HfLi2TeO6 (R3) | DFT-PBEsol | full-QHA αV/3 at room temperature (PBEsol): 11.2 ×10⁻⁶ K⁻¹ | fraction of the positive contribution to thermal expansion canceled by modes with negative Grüneisen parameters at room temperature (PBEsol): 0.0 %
SrSO4 (P6222) | PBEsol, fully quasi-harmonic | full-QHA αV/3 at room temperature (PBEsol): 8.8 ×10⁻⁶ K⁻¹